Task: estimate the DFT-PBEsol result for interstitial C at the Σ7 (321)[-111] symmetric tilt grain boundary in bcc W (GB coverage of one C atom per 0.38 nm², uniaxial strain along the GB normal at 0 K with no lateral strain, 60-site bicrystal supercell, shortest dimension 5.5 Å, 13 Å between GBs, zero strain at the solute-free bicrystal length, positive in tension).
Answer: normal stress (at 0% strain) -2.5 GPa, normal stress (at 3% strain) 10.4 GPa, normal stress (at 6% strain) 20.4 GPa, normal stress (at 9% strain) 28.6 GPa, normal stress (at 12% strain) 34.5 GPa and normal stress (at 12.75% strain) 28.3 GPa

Task: estimate the DFT-PBEsol result for the fcc Cu Σ5(210)[001] symmetric tilt grain boundary with substitutional Ti (GB coverage of one Ti atom per 0.14 nm², uniaxial strain along the GB normal at 0 K with no lateral strain, 30-site bicrystal supercell, shortest dimension 3.6 Å, 12 Å between GBs, zero strain at the solute-free bicrystal length, positive in tension) (remark: not fully relaxed).
Answer: normal stress (at 21% strain) 12.9 GPa

Q: What does RPBE give for the Σ5 (310)[001] symmetric tilt grain boundary in bcc Mo (loaded normal to the GB at 0 K, lateral dimensions fixed, 52-site bicrystal, minimum width 5.2 Å, GB spacing 13 Å, 520 eV cutoff, strain relative to the clean bicrystal length, tension positive)?
A: The normal stress (at 0% strain) is -0.6 GPa, the normal stress (at 3% strain) is 9.7 GPa, the normal stress (at 6% strain) is 17.9 GPa, the normal stress (at 9% strain) is 24.0 GPa and the normal stress (at 10.5% strain) is 26.5 GPa.

Task: estimate the DFT (r2SCAN) result for fcc Ir, Σ3 (112)[1-10] symmetric tilt GB (loaded normal to the GB at 0 K, lateral dimensions fixed, 32-site bicrystal, minimum width 2.7 Å, GB spacing 13 Å, 450 eV cutoff, strain relative to the clean bicrystal length, tension positive).
Answer: normal stress (at 0% strain) 0.2 GPa, normal stress (at 3% strain) 15.7 GPa, normal stress (at 6% strain) 25.7 GPa, normal stress (at 9% strain) 31.6 GPa, normal stress (at 12% strain) 36.3 GPa and normal stress (at 12.75% strain) 36.5 GPa

Task: estimate the RPBE result for Bi substituting for Au at the Σ7 (321)[-111] symmetric tilt grain boundary in fcc Au (one Bi atom per 0.32 nm² of boundary, pulled along its normal at 0 K with the lateral lattice held, 44-site bicrystal 5.1 Å across at its narrowest with boundaries 12 Å apart, strain counted from the clean bicrystal's length, tension positive) (remark: not fully relaxed).
Answer: normal stress (at 12% strain) 3.3 GPa and normal stress (at 18% strain) 3.5 GPa

Task: estimate the DFT (r2SCAN) result for fcc Al Σ7 (321)[-111] symmetric tilt GB with Pb substituted for Al (GB coverage of one Pb atom per 0.30 nm², uniaxial strain along the GB normal at 0 K with no lateral strain, 52-site bicrystal supercell, shortest dimension 4.9 Å, 14 Å between GBs, zero strain at the solute-free bicrystal length, positive in tension) (remark: not fully relaxed; a rearranged structure's, as it has already given way in part).
Answer: normal stress (at 24% strain) 4.4 GPa

Q: What does DFT-PBEsol give for the IrAl Σ3 (112)[1-10] symmetric tilt grain boundary (CsCl-type structure) (loaded normal to the GB at 0 K, lateral dimensions fixed, 40-site bicrystal, minimum width 4.2 Å, GB spacing 12 Å, 450 eV cutoff, strain relative to the clean bicrystal length, tension positive) (remark: not fully relaxed)?
A: The normal stress (at 14.25% strain) is 20.6 GPa and the normal stress (at 15% strain) is 17.9 GPa.

Q: What does RPBE give for a perfect crystal of fluorite NiSi2 (T = 0 K, pulled ⊥ (111), fixed transverse lattice, no shear, minimal cell (no slip possible), σ > 0 in tension)?
A: The normal stress (at 48% strain) is 23.5 GPa.

Task: estimate the DFT (r2SCAN) result for a perfect crystal of C11b WSi2 (T = 0 K, pulled ⊥ (112), fixed transverse lattice, no shear, minimal cell (no slip possible), σ > 0 in tension).
Answer: normal stress (at 0% strain) 0.0 GPa, normal stress (at 3% strain) 13.7 GPa, normal stress (at 6% strain) 24.0 GPa, normal stress (at 9% strain) 31.2 GPa, normal stress (at 12% strain) 35.6 GPa and normal stress (at 15% strain) 37.0 GPa

Q: What does DFT (r2SCAN) give for interstitial B at the Σ5 (210)[001] symmetric tilt grain boundary in CsCl-type NiAl (GB coverage of one B atom per 0.37 nm², uniaxial strain along the GB normal at 0 K with no lateral strain, 88-site bicrystal supercell, shortest dimension 5.7 Å, 14 Å between GBs, zero strain at the solute-free bicrystal length, positive in tension)?
A: The normal stress (at 0% strain) is -2.0 GPa, the normal stress (at 3% strain) is 5.3 GPa, the normal stress (at 6% strain) is 10.6 GPa, the normal stress (at 9% strain) is 15.1 GPa, the normal stress (at 12% strain) is 18.5 GPa and the normal stress (at 12.75% strain) is 19.0 GPa.

Q: What does DFT (r2SCAN) give for a perfect crystal of hcp Ru (T = 0 K, pulled ⊥ (10-11), fixed transverse lattice, no shear, minimal cell (no slip possible), σ > 0 in tension)?
A: The normal stress (at 18% strain) is 47.4 GPa, the normal stress (at 18.75% strain) is 47.4 GPa, the normal stress (at 19.5% strain) is 47.3 GPa, the normal stress (at 21% strain) is 46.9 GPa, the normal stress (at 24% strain) is 45.1 GPa and the normal stress (at 27% strain) is 42.6 GPa.

Q: What does DFT (r2SCAN) give for a perfect crystal of L12 Al3Sc (T = 0 K, pulled ⊥ (210), fixed transverse lattice, no shear, minimal cell (no slip possible), σ > 0 in tension)?
A: The normal stress (at 0% strain) is 0.0 GPa, the normal stress (at 3% strain) is 5.2 GPa, the normal stress (at 6% strain) is 9.1 GPa, the normal stress (at 9% strain) is 11.5 GPa, the normal stress (at 12% strain) is 13.3 GPa and the normal stress (at 15% strain) is 14.8 GPa.